First-principles data

## monoclinic In$_{8}$HgCdSb$_{8}$Se$_{2}$ [Cm]
PET-OMat-S (machine-learned potential) results
formation energy from the elements: -0.17 eV per atom

## Zr4ZnCdO [P-1]
vdW-DF-cx results
remark: doubtful: it includes the strain energy of another functional's geometry
formation energy from the elements: -0.94 eV per atom

## NaSnF2Br [P21/m]
HSE06 results
formation energy from the elements: -2.10 eV per atom

## Sc3SiSe2 [Immm]
HSE06 results
formation energy from the elements: -1.53 eV per atom

## monoclinic Ga$_{2}$Al$_{3}$InPAs$_{5}$ [Cm]
TPSS results
remark: doubtful: it includes the strain energy of another functional's geometry
formation energy from the elements: -0.39 eV per atom

## hexagonal GaPtZr [P$\bar{6}$2m]
PBEsol results
formation energy from the elements: -1.01 eV per atom

## La6Sn3O2 [I4/mmm]
SevenNet-0 (machine-learned potential) results
formation energy from the elements: -1.62 eV per atom

## tetragonal Cu$_{2}$MgGeTe$_{4}$ [I$\bar{4}$2m]
r2SCAN+rVV10 results
remark: doubtful: it includes the strain energy of another functional's geometry
formation energy from the elements: -0.31 eV per atom

## BeCdSe2 [Pmn21]
LDA results
remark: doubtful: it includes the strain energy of another functional's geometry
formation energy from the elements: -0.62 eV per atom

## monoclinic Sc$_{4}$GeAs$_{2}$Se [P2/m]
SevenNet-0 (machine-learned potential) results
formation energy from the elements: -1.34 eV per atom

## murdochite-type MnMg$_{6}$O$_{8}$
PBEsol results
formation energy from the elements: -2.60 eV per atom

## Hg2Zn2S3Se [Cm]
TM results
remark: doubtful: it includes the strain energy of another functional's geometry
formation energy from the elements: -0.40 eV per atom

## tetragonal In$_{4}$ZrSc$_{5}$ [P4/mmm]
optB88-vdW results
remark: doubtful: it includes the strain energy of another functional's geometry
formation energy from the elements: -0.37 eV per atom

## orthorhombic GaNi$_{5}$FeMn [Amm2]
r2SCAN results
remark: doubtful
formation energy from the elements: -0.17 eV per atom

## Nb3V3CoRh [R3]
PET-OMat-S (machine-learned potential) results
formation energy from the elements: -0.14 eV per atom

## monoclinic C$_{3}$Sn$_{3}$Si$_{2}$ [Cm]
PET-MAD-S 1.6 (machine-learned potential) results
formation energy from the elements: 0.59 eV per atom